First-principles data

[HSE06 (partly with r²SCAN force constants) + T-matrix and Boltzmann transport] wurtzite beryllium monoxide, indium atom occupying a beryllium lattice site (InBe), charge state +1, free-carrier scattering neglected, defect concentration 1 × 10²⁰ cm⁻³, directionally averaged (remark: the same calculation in r2SCAN missed its lab check on dopants that give free carriers; the defect's scattering is probably a little low; from a small supercell, whose images affect the defect strongly): reduction of the lattice thermal conductivity at 300 K = 59 %, added thermal resistivity at 300 K = 3.8 m K/kW
[ωB97M(2)//PBE0-D3(BJ)] gas-phase reaction BiEt3 + H2O → BiEt2(OH) + C2H6 (remark: not checked against measurements; the barrier from the reactants' complex may be much higher): activation enthalpy at 298 K (one step, from separated reactants) = 164.0 kJ/mol
[transition-state theory on rev-vdW-DF2//r²SCAN+rVV10] bare Ru(0001) surface, RuO4 adsorbed on a full inhibitor layer of 2,2,6,6-tetramethyl-3,5-heptanedione (enol) (bound by Hthd → C11H19O2* + ½ H2; 1.9 per nm²), surface cell area 1.57 nm², p = 10 Pa (remark: not checked against measurements; the adsorbed precursor is ionized, so this holds only at about one per cell; with estimated vibrations): log10 of the equilibrium fractional coverage by the intact molecule, ignoring reactions (250 °C) = -3.8
[HSE06 on r²SCAN geometries] amorphous In-Ga-Zn oxide (In:Ga:Zn = 5:1:6), In atom (bonded to 5 O; 3.98 Å from the defect) at an O vacancy (charge +2; the missing O was bonded to 4 In; nearest metals In at 1.7 Å, In at 2.1 Å, In at 2.3 Å, In at 2.5 Å and Zn at 3.2 Å) (remark: such values missed their lab check, which had only other elements; a learned potential made the glass; includes a lasting rearrangement of the glass): quadrupole coupling C_Q of ¹¹⁵In = -240 MHz
[r²SCAN+rVV10//rev-vdW-DF2] the reaction MoO2I2* → MoO2I* + I* on Mo(110) precovered with 8.9 C per nm², 1.12 nm² cell (remark: the same calculation in rev-vdW-DF2 missed its lab check on clean surfaces' barriers; the surface itself rearranges; the layer rearranges into a higher form than its reference, and a lower one may exist; the layer has a lower arrangement that the search missed; may include a further rebuilding of the surface; the products may have a lower form, or attract; the top lies below the separated reactants or products): reverse activation barrier from the separately adsorbed products = -0.04 eV
[rev-vdW-DF2//r²SCAN+rVV10] HBr/In2O3(111) (bixbyite phase, coverage 0.6 nm⁻², clean starting surface), cell area 1.78 nm²: shift of the vacuum level from the unmodified surface (against the potential deep in the slab) = -0.04 eV
[PBEsol ΔSCF on r²SCAN+rVV10 geometries] bare m-HfO2(-111) surface, surface Hf atom (bonded to 5 O, and to F of the adsorbate; 1.2 Å below the adsorbate-free surface's top heavy atom) beside reacted ClF3 (split into ClF (on O) and 2 × F (on Hf)), θ = 0.76 nm⁻² (remark: its lab check passed, but had no case like this; other products may be lower; less sure for a transition metal in a compound): core-level Hf 4f7/2 binding-energy shift (relative to the substrate's own line) = 0.35 eV
[r²SCAN+rVV10//rev-vdW-DF2] the reaction Al(CH3)3Cl* → Al(CH3)3* + Cl* on Al/Ir-terminated IrAl(110) (remark: this method puts whole depositions too far uphill; a bond is so stretched that an adsorbate may be little more than its pieces): reaction energy (each species adsorbed separately) = -0.46 eV
[r²SCAN+rVV10] hydrogen-passivated silicon (001) 2×1 surface with one buried P atom just under the reaction site, reaction H* + H* → H2(g) (recombinative desorption) at the two atoms of one dimer (Si-H and Si-H), surface supercell of 2.36 nm² (remark: not checked against measurements): reaction energy (to the separated products) = 1.28 eV, reaction energy (to the adsorbed products, before desorption) = 1.25 eV, desorption energy of the gaseous product = 0.03 eV
[r²SCAN] amorphous In-Ga-Zn oxide (In:Ga:Zn = 2:2:1), O atom (bonded to 2 In, 1 Ga and 1 Zn at 1.90 to 2.25 Å), defect-free, quenched sample 1 (remark: such values missed their lab check; a learned potential made the glass): quadrupole coupling C_Q of ¹⁷O = -2.50 MHz, field-gradient asymmetry η = 0.53
[ωB97M-V//ωB97X-D3(BJ)] TaHCl⁺ + H + 2e⁻ channel in electron ionization of gaseous TaH2Cl (remark: not checked against measurements): thermochemical threshold energy at 0 K = 10.71 eV
[LC-ωPBE-D3(BJ)/SMD//B3LYP-D4] Si(NH2)2(OH)-N(SiH3)2 + H3PO4 reaction in water (Si–N bond breaking, silicon nitride cluster model), associative attack at 1 molar etchant, with 3 more water molecules included explicitly (remark: this method missed its lab check): Gibbs energy of the reactant complex relative to the separated reactants (25 °C) = -6.1 kJ/mol, Gibbs energy of the first transition state relative to the separated reactants (Si-O forms, 25 °C) = -1.2 kJ/mol, Gibbs energy of the first intermediate relative to the separated reactants (adduct, 25 °C) = -29.7 kJ/mol, Gibbs energy of the second transition state relative to the separated reactants (H transfer, 25 °C) = -3.1 kJ/mol, Gibbs energy of the second intermediate relative to the separated reactants (adduct, 25 °C) = -21.1 kJ/mol, Gibbs energy of the third transition state relative to the separated reactants (Si-N breaks, 25 °C) = -11.9 kJ/mol